With r²SCAN on HSE06 geometries, we obtain for Mg_{Hf}–W_{Hf} in monoclinic hafnium oxide (charge -1, spin 1/2, about C1 symmetry, nucleus: Hf with 7 O at 2.04 to 2.24 Å, 3.48 Å from the atom with the most spin) (remark: hardly checked against measurements for such a metal; the isotropic part lacks core polarization) an A_iso(¹⁷⁷Hf) of 6.93 MHz and an axial part (A∥ − A_iso)/2 of the ¹⁷⁷Hf hyperfine tensor of 0.21 MHz.